Simulation summary

HSE06 run on O-vacancy defect near the interface of an amorphous HfO₂ film on amorphous SiO₂, 3.1 Å deep in the a-SiO₂ layer measured from interface 1, bonded to 2 Si (remark: one site in one model; a metastable level; this method missed its lab check) finished: defect level (+2/+1) above EV of a-HfO₂ = 3.21 eV, CTL (+2/+1) depth below the a-HfO₂ CBM = 2.34 eV, defect level (+2/+1) above EV of a-SiO₂ = 4.01 eV, CTL (+2/+1) depth below the a-SiO₂ CBM = 3.47 eV, defect level (+1/0) above EV of a-HfO₂ = 2.32 eV, CTL (+1/0) depth below the a-HfO₂ CBM = 3.24 eV